Calculated properties

crystal, symmetry, system, method, remark, result, measured
La₂C₂As, #65, -, r2SCAN meta-GGA, -, shear modulus of elasticity 35 GPa; E-modulus 90 GPa, -
NbKTe₂, #187, (112̄0) surface plane, r2SCAN+rVV10, -, ionization energy 3.58 eV, -
InZnGeAs₃, #8, (111̄) surface plane, r2SCAN+rVV10, -, surface energy 0.82 J/m2, -
cadmium hydroxyfluoride, #19, -, r2SCAN meta-GGA, -, ρ 5.37 g/cc; energy relative to competing phases -37 meV per atom; cohesive energy 3.48 eV per atom, -
Bi₄PtRh₃SrK, #2, (011) surface plane, r2SCAN+rVV10, -, surface energy 0.82 J/m2, -
Al7RhO12, P-1, (110) surface, r2SCAN meta-GGA, -, ionization energy 5.89 eV, -
TaTi₂₄N₂₆, #156, -, r2SCAN meta-GGA, -, shear modulus of elasticity 198 GPa; E-modulus 485 GPa, -
Y3PdAu, R3, -, r2SCAN meta-GGA, -, E_f -0.74 eV per atom, -
orthorhombic indium monosulfide, -, -, r2SCAN+rVV10, -, ρ 5.15 g/cc; energy relative to competing phases -35 meV per atom; cohesive energy 3.57 eV per atom, density 5.18 g/cm³
InLi₃Sb₂, #122, -, r2SCAN+rVV10, -, average volume per atom 24.0 Å³/atom, -
TaO₅As, #36, -, DD-r2SCANH with spin-orbit coupling, -, calculated band gap 6.50 eV, -
Cs4Cu21Au15, P-3m1, -, r2SCAN+rVV10, -, average volume per atom 23.6 Å³/atom, -
Th₃SbN₃, #136, elements: metals, r2SCAN meta-GGA, -, minimum anti-site pair energy 6.46 eV, -
OsPr₆Br₁₀, #2, -, r2SCAN+rVV10, 4f moments left out; the magnetic order is undecided, magnetic moment per atom 0.12 μB per atom, -
Ta₂ZrC₃, #194, -, r2SCAN meta-GGA, -, bulk elastic modulus 292 GPa, -
hexagonal YGaO3, P63cm, -, an optimally tuned hybrid (PBE-based), -, tuned short-range exact-exchange admixture 25.3 %; spread of the Wannier function used for tuning 1.05 Å², -